Formula & Symmetry & Method & Reflectance at a wavelength of 450 nm [%] & Reflectance at a wavelength of 550 nm [%] & Reflectance at a wavelength of 633 nm [%] & Reflectance at a wavelength of 650 nm [%] \\
\hline
Ag$_{3}$AsSe$_{4}$ & I-42m & r²SCAN+rVV10 & 32 & 28 & 23 & 22 \\
lithium lanthanum magnesium germanide LiLaMg$_{2}$Ge$_{2}$ & P-3m1 & r2SCAN & 46 & 48 & 46 & 46 \\
Zr$_{5}$Sb$_{3}$As & P6$_{3}$/mcm & r2SCAN & 42 & 47 & 58 & 60 \\
intermetallic Y$_{4}$Ag$_{2}$In$_{5}$ & P2/m & r2SCAN & 50 & 50 & 50 & 51 \\
strontium bismuth zinc oxide Sr$_{2}$BiZnO$_{5}$ & Cmc2$_{1}$ & r2SCAN & 16 & 14 & 15 & 15 \\
Y4Bi2SbSe & P2/m & r²SCAN+rVV10 & 38 & 37 & 37 & 36 \\
intermetallic Sc$_{5}$In$_{2}$ & R-3m & r2SCAN & 47 & 53 & 54 & 53 \\
La3NiPd3 & Imm2 & r2SCAN & 49 & 51 & 55 & 55 \\
Bi$_{2}$Sr$_{6}$ON & Fm-3m & r²SCAN+rVV10 & 32 & 24 & 16 & 14 \\
intermetallic Pt$_{3}$Sn$_{4}$ & R-3m & r2SCAN & 57 & 53 & 56 & 56 \\
intermetallic MgNi$_{3}$Ga$_{2}$ & P6/mmm & r2SCAN & 49 & 56 & 61 & 62 \\
intermetallic Mg$_{5}$Pd$_{3}$ & P-62m & r2SCAN & 60 & 59 & 65 & 65 \\
intermetallic UCo$_{5}$ & R-3m & r2SCAN & 57 & 59 & 60 & 61 \\
Sr2Pt4In3Ge & P-4m2 & r2SCAN & 51 & 63 & 67 & 66 \\
manganese iron silicide MnFe$_{3}$Si$_{8}$ & P4/mmm & r2SCAN & 43 & 45 & 43 & 43 \\
intermetallic LaPtCu$_{4}$ & F-43m & r2SCAN & 54 & 42 & 50 & 50 \\
La2Pt4Si3Sb & P-4m2 & r2SCAN & 45 & 47 & 50 & 50 \\
Y$_{4}$GeSe$_{3}$ & I4/mmm & r2SCAN & 29 & 29 & 25 & 24 \\
gold bismuth antimonide AuBiSb & P2$_{1}$3 & r²SCAN+rVV10 & 66 & 64 & 67 & 68 \\
intermetallic Mg$_{2}$ZnAl$_{3}$ & R-3m & r2SCAN & 84 & 82 & 80 & 80 \\
intermetallic LaPtZnGa$_{2}$ & Imm2 & r2SCAN & 47 & 56 & 64 & 65 \\
intermetallic Ti$_{2}$Pd$_{4}$Cu$_{3}$ & C2/m & r2SCAN & 56 & 54 & 55 & 56 \\
intermetallic Zn$_{2}$InGa$_{4}$ & Immm & r2SCAN & 86 & 86 & 86 & 86 \\
La$_{4}$CTe$_{2}$S & P2/m & r²SCAN+rVV10 & 25 & 21 & 21 & 24 \\
intermetallic Hf$_{3}$V$_{8}$Mo & P3m1 & r2SCAN & 62 & 63 & 63 & 64 \\
hafnium cobalt antimonide Hf$_{6}$CoSb$_{2}$ & P-62m & r2SCAN & 48 & 50 & 52 & 54 \\
intermetallic Ca$_{3}$Ag$_{11}$ & Immm & r2SCAN & 73 & 78 & 80 & 81 \\
La$_{4}$GeTeS$_{2}$ & P2/m & r²SCAN+rVV10 & 27 & 26 & 29 & 30 \\
palladium gold antimonide Pd$_{6}$AuSb & P4/mmm & r2SCAN & 57 & 57 & 63 & 64 \\
LaRhPdAs2 & P4/nmm & r2SCAN & 41 & 35 & 42 & 44 \\
barium rhodium phosphide BaRh$_{5}$P$_{2}$ & Immm & r2SCAN & 53 & 56 & 56 & 57 \\
Sc2CuAl & Fm-3m & r2SCAN & 42 & 47 & 49 & 49 \\